Simulation summary

## NaLiNb2Te4 (P-3m1), (0001) surface
r2SCAN+rVV10 results
remark: may be polar
surface energy per unit area: 0.9 J m⁻²